Computed values

HSE06 on r2SCAN geometries run on reduced-density amorphous InGaZnO₄ (ρ = 5.24 g cm⁻³), In atom (neighbours O at 2.07, 2.08, 2.13, 2.17 and 2.23 Å; nearest metal In at 3.24 Å; 4.49 Å from the defect) at an O vacancy (charge +1; the missing O was bonded to 2 In and 1 Ga; nearest metals Ga at 1.8 Å, In at 2.3 Å, In at 2.4 Å, Ga at 3.2 Å and In at 3.4 Å) (remark: not checked against measurements; a learned potential made the glass; this method's Ga and In couplings were 30 to 70% too small in two measured radicals; the isotropic part lacks core polarization; this form is never the stable one in HSE06) finished: A_iso(¹¹⁵In) = 77.5 MHz, ¹¹⁵In hyperfine coupling tensor principal component (smallest in magnitude) = 75.8 MHz, middle eigenvalue of the In-115 hyperfine matrix (ordered by magnitude) = 75.9 MHz, largest-magnitude principal value of the ¹¹⁵In hyperfine tensor = 80.8 MHz